First-principles data

rhombohedral Na₂MoBr₆ in R3̄, No. 148, -1.5% uniaxial strain along [11-20]; r²SCAN+rVV10 (remark: without LO-TO splitting); ω_max(Γ): 226 cm-1